First-principles data

monoclinic ZrO2, nearest-neighbor N_O–Ta_Zr pair, charge +1, spin 1/2, on the O site with 3 Zr at a mean 2.09 Å, about C1 symmetry, nucleus: Ta with 6 O at 1.93 to 2.20 Å and 1 N at 2.03 Å, part of the defect, 2.03 Å from the atom with the most spin by HSE06 (remark: transition-metal guests' couplings missed their lab check; this charge is never the stable one; the isotropic part lacks core polarization; in a test radical the isotropic part was over 25% off the all-electron value) → tantalum-181 axial hyperfine constant (A∥ − a)/2 -3.38 MHz
•Si≡O3 defect near the interface of SiO2 on Si-strained Si0.75Ge0.25(110), 4.3 Å into the amorphous SiO2 from interface 2, total charge 0, reaction: Si• + HCl → Si-Cl + H by HSE06 (remark: one path at one site in one model; an end point may not be fully relaxed; not checked against measurements) → initial-state energy, EIS, with the lone neutral dangling bond and HCl in the gas phase as the energy zero 0.82 eV, final-state energy relative to the isolated neutral dangling bond and gas-phase HCl -0.04 eV, reaction energy at infinite separation of reactants and products -0.12 eV
anatase-phase TiO2 in which 1 Pb and 2 Ta replace Ti atoms in a cell of 16 formula units, stress-free P1 structure, lowest-energy arrangement identified by r²SCAN+rVV10 (remark: not checked against measurements) → shortest lattice parameter 3.791 Å, median of the lattice constants a, b and c 3.800 Å, maximum cell edge length, max(a, b, c) 10.131 Å, unit-cell volume per formula unit (V/Z) 36.49 Å³, maximum deviation of the atoms from their ideal crystallographic positions 0.79 Å
cation-terminated In0.5Ga0.5As(001) capped with Al2O3, added Si atom (bonded to 1 O at 1.64 Å and 2 As at 2.39 to 2.52 Å; 0.5 Å into the In0.5Ga0.5As from the interface) at a Ga dangling bond (backed by two As and one O) with Si in place of the Ga (charge +1; spin moment 1 μB; 0.5 Å into the In0.5Ga0.5As from the interface) in a stack by HSE06 (remark: one small model of the interface; the alloy is an ordered stand-in; the defect has rebonded away from its first site) → silicon partial atomic charge (IAO scheme, ground state) 0.73 e
MFM capacitor at V = 0 (film: Pca21 HfO2 (001), both electrodes: Cr (110)), 8-cation-layer film, bcc-Cr strained to the film lattice, abrupt monodomain model, polarization referenced to the cubic fluorite phase by spin-polarized r²SCAN+rVV10 on geometries relaxed without spin (remark: the same calculation in r2SCAN+rVV10 missed its lab check; the electrode is strained by up to 5.4%; sensitive to spin; includes any change in the interface's bonding) → electron barrier change ΔΦn upon polarization switching (away from the electrode minus toward it) -0.09 eV
bare silicon (100) surface with p(2×2) buckled dimers, reaction GaEt3 → GaEt2* + Et* (dissociative adsorption), 1.18 nm² supercell by rev-vdW-DF2//r²SCAN+rVV10 (remark: not checked against measurements) → reactant adsorption energy (negative if bound) -1.29 eV, product energy relative to the isolated reactants -2.94 eV, ΔEr (separated reactants → product) at the best site found -3.12 eV
clean iridium (111) surface, ordered monolayer of the phosphonic acid C6H7O3P (R-PO(OH)2 → RPO3H* + ½ H2, R = phenyl) by r²SCAN+rVV10 on rev-vdW-DF2 geometries (remark: not checked against measurements; a thicker slab probably binds a little more strongly; a small difference, which magnifies errors) → differential reaction energy per molecule from 3.93 to 4.49 molecules/nm² (negative = favorable) -1.7 eV, differential reaction energy per molecule from 4.49 to 5.24 molecules/nm² (negative = favorable) -2.1 eV
HfZrO4 in Pc, C_O center, Hf2Zr2-coordinated O site (⟨d⟩ 2.19 Å), then after e⁻ capture a Hf2Zr2-coordinated O site (⟨d⟩ 2.19 Å), net magnetization 0 μB at charge +4, 1 μB at charge +3, charge +3 in a metastable form by r2SCAN (remark: it has rearranged away from the named sites; from an extrapolated curve; such values missed their lab check) → Franck–Condon energy EFC in final charge state +3, from the ground-state geometry of initial charge state +4 1.12 eV, Huang–Rhys factor in charge state +3, starting from the geometry of charge state +4 45
cubic BN (F-43m) with O/(O+N) = 3.12% (2.7×10²¹ cm⁻³), non-SOC calculation, ordered array of neutral impurities, host at its undoped r2SCAN lattice constants by TASK on r²SCAN geometries (remark: not checked against measurements) → electron–dopant scattering potential (rms matrix element × cell volume) for states 1.74 Å⁻¹ apart and 0.00 eV from the band edge 91 eV Å³
dehydrated amorphous SiO2 with strained, exposed Si sites and 1.4 free OH/nm², C atom (bonded to 3 H and N; one of 4 alike) of intact adsorbed Zr(NEtMe)4, areal coverage of 0.69 per square nanometer by PBEsol ΔSCF on r²SCAN+rVV10 geometries (remark: its lab check passed, but had no case like this; one small patch, and a learned potential made the glass; the surface is metastable, as it has a lower form; at best metastable, as a reacted form is lower) → C 1s BE (vs. E_vac of the adsorbate-free surface, one-point calibration to experiment) 291.03 eV
Ga–O bond cleavage in GaCl2(H2O)-OGa(OH)2(H2O) (a cluster model of Ga2O3) by F⁻ in aqueous solution, 3 extra explicit H2O, [etchant] = 1 M, incoming ligand coordinates to the metal first by ωB97M-V/C-PCM//B3LYP-D4 (remark: this method missed its lab check; includes the metal's uptake of water; the metal may hold too few waters; forms with a further bridge, which can be much lower, were left out) → Gibbs free energy of the reactant complex relative to the separated reactants at 25 °C -18.4 kJ/mol, first transition-state free energy referenced to the reactants at infinite separation (gallium–fluorine bond formation, 25 °C) -5.7 kJ/mol, relative Gibbs energy ΔG of the intermediate (bond uncleaved, incoming non-water group bound to the metal, 25 °C, separated reactants as zero) -42.1 kJ/mol, Gibbs energy of the Ga–O cleavage transition state (TS2) at 25 °C measured from the reactants at infinite separation -19.3 kJ/mol, relative free energy of the product complex (PC) at 25 °C, with the sum of the isolated reactants set to zero -26.4 kJ/mol
bare Al(111) surface, C atom (bonded to 2 H, O and C; one of 4 alike) of intact adsorbed Si(OEt)4, areal coverage of 0.91 per square nanometer by r²SCAN on r²SCAN+rVV10 geometries (remark: the hole is probably overscreened in this small cell) → Bader charge of C with the core hole (hole charge included) -0.61 e, change in adsorbate Bader electron population from the ground state to the core-hole state (overestimates electron transfer) 0.43
SiH2I2 adsorbed on Si-terminated tetragonal MoSi2(112) precovered with 4.0 PF3 per nm², surface cell area 1.24 nm² by rev-vdW-DF2 (remark: the surface itself rearranges; the layer rearranges into a lower form than its reference; an adsorbed state may be short-lived; the layer has a lower arrangement that the search missed; the search may have missed a lower arrangement of the layer) → q_Bader(ads) 0.16 e, ΔWF on adsorption -0.57 eV, upper end of the adsorbate's harmonic vibrational spectrum 2222 cm-1
freestanding HfO2 membrane with (111) faces and 3 cation layers, derived from the polar oIII polymorph (Pca2_1), c-axis polarization, 1×2 surface periodicity, positive face gaining and negative face losing 1 O²⁻ per 90 Å² by r²SCAN+rVV10 (remark: not checked against measurements) → tensile (+) or compressive (−) surface stress along the cell's 7.11 Å axis 4.18 N/m, absolute value of the shear surface stress τxy with x parallel to the 7.11 Å lattice vector 0.71 N/m
rutile (TiO2), Pt_Ti center, charge 0, atom: Ti with 6 O at 1.93 to 1.98 Å, 3.6 Å from the defect by PBEsol ΔSCF on r²SCAN geometries (remark: such values missed their lab check, which had only other elements) → Ti 2p core-level shift relative to the perfect crystal -0.09 eV
gaseous Ag2(C10H19N2)2 in the saturated vapor over solid Ag2(C10H19N2)2 (C10H19N2 has SMILES CC(C)(C)N=C1CCC(C)(C)[N-]1), molecular crystal, space group P21/c, 2 formula units per primitive cell by r²SCAN+rVV10//rev-vdW-DF2 (remark: the same calculation in rev-vdW-DF2 missed its lab check on differences between like compounds; melting and decomposition are ignored; a very soft mode may overstate the entropy and pressure) → mole fraction at the temperature giving a vapor pressure of 1 Torr 1
Ru substituting for Sc at the Σ3 (112)[1-10] symmetric tilt grain boundary in L12 Al3Sc, one solute atom per 1.64 nm² by RPBE (remark: not checked against measurements; the cut leaves faces that lie above the crystal's plain ones) → Rice-Wang change in work of separation per solute atom, solute left in its as-cleaved position (negative if embrittling) 0.04 eV
amorphous In-Ga-Zn oxide (In:Ga:Zn = 1:4:1), O atom (bonded to 1 In and 2 Ga at 1.82 to 2.12 Å), defect-free, quenched sample 3 by r2SCAN (remark: such values missed their lab check; a learned potential made the glass) → ¹⁷O quadrupole coupling C_Q (eQV_zz/h) 5.05 MHz, asymmetry parameter η of the electric field gradient tensor 0.10
β-Ga2O3:Pb (C2/m) with [Pb] = 3.2×10²¹ cm⁻³ (8.33% of the Ga sites), charge-neutral periodic doping, site bonded to 6 oxygen atoms, cell fixed to the undoped r2SCAN lattice, dopant site symmetry m, no spin-orbit interaction by LAK on r²SCAN geometries (remark: not checked against measurements; its carriers are neither clearly free nor bound) → calculated mean energy of the in-gap dopant band (majority spin, VBM = 0) 2.26 eV, calculated E_min − E_VBM for the majority-spin impurity band in the gap 1.65 eV, calculated top of the majority-spin in-gap impurity band relative to the VBM 2.45 eV, in-gap impurity band filling (majority spin) 98 %, weight of the majority-spin in-gap impurity states on the Pb site 38 %, contribution from the neighbours of Pb to the impurity band in the band gap (majority spin) 50 %
adsorbate-free GaN(10-10), band of the symmetric N-C stretch of CH3 bonded to N (mixed with the rock of CH3 bonded to N; one mode per cell) at the reacting site after the step SiMe3(NMe2) → SiMe3* + NMe2*, cell area 1.0 nm² by PBEsol (remark: the product may have lower forms) → harmonic frequency 963 cm-1
amorphous GaZnO_x (Ga/Zn = 1/2), Zn atom (bonded to 4 O; 3.81 Å from the defect) at an O vacancy holding one H (charge +1; as H on metal; the missing O was bonded to 1 Ga and 3 Zn; nearest metals Ga at 1.8 Å, Zn at 2.3 Å, Zn at 2.4 Å, Zn at 2.5 Å and Zn at 3.6 Å) by HSE06 on r²SCAN geometries (remark: such values missed their lab check; a learned potential made the glass) → electric quadrupole interaction constant C_Q(⁶⁷Zn) 16.4 MHz
gas-phase oxidative addition Mo(CH2CHCH2)Cp(CO) + CH4 → MoH(CH2CHCH2)(CH3)Cp(CO) by r²SCAN-D4//ωB97X-D3(BJ) (remark: the same calculation in ωB97M-V missed its lab check on activation energies) → ΔH‡(298 K) relative to separated reactants on the singlet surface 25.0 kJ/mol
wurtzite AlN in P6_3mc, Cr_Al center, μ_tot(q = -1) = 4 μB, μ_tot(q = -2) = 5 μB by HSE06 (remark: such values missed their lab check) → Franck–Condon energy EFC in final charge state -1, from the ground-state geometry of initial charge state -2 0.75 eV, Huang–Rhys factor in charge state -1, starting from the geometry of charge state -2 14, accepting-mode phonon energy ħΩ for charge state -1, along the -1/-2 configuration coordinate 45 meV, Franck–Condon energy EFC in final charge state -2, from the ground-state geometry of initial charge state -1 0.70 eV, Huang–Rhys factor in charge state -2, starting from the geometry of charge state -1 14, accepting-mode phonon energy ħΩ for charge state -2, along the -1/-2 configuration coordinate 41 meV
aqueous-phase scission of the indium–arsenic bond in In(OH)2(H2O)-AsH2 (a molecular model for InAs) by HBr, 3 extra explicit H2O, [preassociated etchant] = 1 M, via initial coordination of the entering group to the metal by ωB97M-V/SMD//B3LYP-D4 (remark: this method missed its lab check; includes the metal's uptake of water; the metal may hold too few waters) → first transition-state free energy referenced to the reactants at infinite separation (indium–bromine bond formation, 25 °C) -42.6 kJ/mol, ΔG(IM2) relative to isolated reactants (bond unbroken, new metal-bound group other than H₂O, T = 25 °C) -25.1 kJ/mol, relative free energy of the product complex (PC) at 25 °C, with the sum of the isolated reactants set to zero -28.8 kJ/mol
ZrO2:(Ge,Sn) in the polar Pca2₁ phase, on 6.25% and 6.25% of cation sites respectively, 0 GPa, one Zr28Ge2Sn2O64 quasirandom supercell, spatially uniform +P to −P switching, tetragonal pathway by HSE06 on r²SCAN+rVV10 geometries (remark: not checked against measurements; the path passes a structure below both polar states) → ferroelectric switching energy barrier 18.1 meV per formula unit
gas-phase reaction between RhH(PF3)4 and atomic Cl yielding Rh(PF3)4 and HCl by abstraction by PBE0-D3(BJ)//ωB97X-D3(BJ) (remark: the same calculation in ωB97M-V missed its lab check on activation energies) → doublet TS enthalpy relative to isolated reactants (T = 298 K) -72.0 kJ/mol
elementary step MoOF4* → MoF4* + O* on F-covered Mo(110) with 10.7 preadsorbed F atoms per nm², surface cell area 1.12 nm² by RPBE//rev-vdW-DF2 (remark: the layer has a lower arrangement that the search missed; the layer rearranges into a higher form than its reference, and a lower one may exist; the barrier may be far too high, as the top wasn't joined to the reactant; no saddle, as the path falls straight to the products) → highest energy on the proposed pathway, relative to the vapour-phase reactant -0.02 eV
a-InGaZnO4, initially bare, after adding HCl at 6.0 nm⁻², recoil ejection of GaCl from the surface, kick along the outward normal to the group GaCl as a whole with ligands that it shared with its neighbours, which has 4 Ga-O and 1 Cl-Zn bonds to the surface and whose Ga lies 3.52 Å below the highest atom, 1.16 nm² cell at 0 K, one trajectory after a recoil of 14.28 eV, the departing fragment being the kicked atoms with any ligands that hung on them, less any that have broken away by r²SCAN molecular dynamics (remark: may be off, as the trajectory didn't conserve energy well; a learned potential made the glass) → elevation gain of the departing fragment at 10.3 fs 0.52 Å, elevation gain of the departing fragment at 20.8 fs 1.01 Å, elevation gain of the departing fragment at 32.8 fs 1.50 Å, elevation gain of the departing fragment at 47.8 fs 2.03 Å, elevation gain of the departing fragment at 64.3 fs 2.51 Å, elevation gain of the departing fragment at 83.8 fs 3.02 Å
product complex of the vapor-phase ligand redistribution TaHF4 + SiH4 → TaH2F3 + SiH3F, spin-zero state by r²SCAN-D4//ωB97X-D3(BJ) (remark: not checked against measurements) → enthalpy at 298 K with respect to the infinitely separated reactants 39.7 kJ/mol
polar orthorhombic HfO2 with Sn substituting for 6.25% of the cations, (111) thin film, in-plane biaxial strain -2%, one Hf30Sn2O64 quasirandom supercell, homogeneous ferroelectric switching with the path passing through the tetragonal polymorph by r²SCAN+rVV10 (remark: this method missed its lab check; real films switch at far lower fields) → forward intrinsic coercive field (maximum-slope estimate from the switching path) 14.3 MV/cm, intrinsic coercive field for backward switching, from the steepest slope of the energy path 13.6 MV/cm
SiO2 on (111) silicon, interstitial H (charge +1; 1.4 Å into the amorphous SiO2 from the interface; nearest its centre are H at 0.0 Å, O at 1.0 Å and O at 1.8 Å) in a stack by PBEsol on HSE06 geometries (remark: atoms' shifts narrowly missed their lab check; one small model of the interface) → defect-induced initial-state O 1s core-level shift for one atom 1.0 Å from the defect center 2.84 eV, defect-induced initial-state O 1s core-level shift for one atom 1.8 Å from the defect center 1.26 eV, defect-induced initial-state Si 2p core-level shift for one atom 2.3 Å from the defect center 1.31 eV, defect-induced initial-state Si 2p core-level shift for one atom 2.5 Å from the defect center 0.98 eV, defect-induced initial-state O 1s core-level shift for one atom 2.5 Å from the defect center 1.09 eV, defect-induced initial-state Si 2p core-level shift for one atom 2.8 Å from the defect center 0.91 eV
polar orthorhombic (Pca21) Hf0.5Zr0.5O2 with Sc on 12.5% of the cation sites and W on 6.25% of the cation sites, stress-free, one quasi-random Hf13Zr13Sc4W2O64 cell, single domain, axis 1 the long one and 3 along the polarization as counted from fluorite by r²SCAN+rVV10 (remark: not checked against measurements) → elastic stiffness constant C11 335 GPa, elastic stiffness constant C22 374 GPa, elastic stiffness constant C33 372 GPa, elastic stiffness constant C23 119 GPa, elastic stiffness constant C13 92 GPa, elastic stiffness constant C12 123 GPa